Simulation summary

1. w-aluminum nitride, Y substituting for Al adjacent to Y substituting for Al (YAl–YAl), charge -1, spin 1/2, about Cs symmetry, nucleus: Al with 4 N at 1.87 to 1.90 Å, 5.33 Å from the atom with the most spin: HSE06 (remark: the isotropic part lacks core polarization) smallest-magnitude principal value of the ²⁷Al hyperfine tensor 29.1 MHz, intermediate-magnitude principal value of the ²⁷Al hyperfine tensor 29.2 MHz, aluminum-27 A-tensor principal value with the largest magnitude 33.1 MHz